First-principles data

crystal & space group & case & method & remark & result \\
\hline
Ta3WCo8 & P3m1 & neutral Ta vacancy defect (next to 12 Co and 4 Ta), 36-atom supercell & r²SCAN & - & density of states N(E) averaged over approximately EF ± 0.4 eV 1.053 states/eV per atom; spin polarization near the Fermi level -26.89 %; net spin magnetisation per cell 37.34 μ_B; maximum local spin moment 1.705 μ_B \\
CoAl6 & Fmmm & - & r²SCAN & - & volume 14.6 A^3/atom \\
Ba3Sc2TaO9 & P-3m1 & neutral Ba vacancy defect (site 2 of 2), 30-atom supercell & GGA-PBEsol & - & density of states N(E) averaged over approximately EF ± 0.4 eV 0.741 states/eV per atom \\
InAl3P2Sb2 (11-20) surface & R3m & slab thickness = 10.5 Å & r²SCAN & - & VBM depth below vacuum 5.27 eV \\
rhombohedral CaC6 & - & - & r²SCAN & - & volume 10.3 A^3/atom \\
Cs4BeP2 & R-3m & - & r2SCAN+SOC & - & directional harmonic mean hole mass ⟨1/mh*⟩⁻¹ 1.295 mₑ \\
SrLa7 (100) surface & Immm & slab thickness = 5.5 Å & HSE & doubtful & density of states N(E) averaged over approximately EF ± 0.2 eV 1.047 states/eV per atom \\
Ta3Mo5 & I4/mmm & (100) surface, 11.2 Å film & HSE & - & work function φ 4.64 eV \\
Mo3VSe8 & Pmm2 & S substituting for Se (site 2 of 4), S doping level: 3.12% & rVV10 & - & density of states N(E) averaged over approximately EF ± 0.4 eV 0.386 states/eV per atom \\
CaCuBi (10-10) surface & P-62m & slab thickness = 12.4 Å & GGA-PBEsol & - & work function φ 2.56 eV \\
Sr2TiRuO6 & Fm-3m & Bi substituting for Ru, 1/4 substitution & GGA-PBEsol & - & substitutional energy 1.68 eV \\
CsSrBiBr6 & P312 & neutral Bi antisite on the Br site, 27-atom supercell & HSE & - & computed largest energy gap near the Fermi level 1.864 eV; computed gap between the highest occupied and lowest unoccupied levels 1.864 eV; net spin magnetisation per cell 2 μ_B; maximum local spin moment 1.000 μ_B \\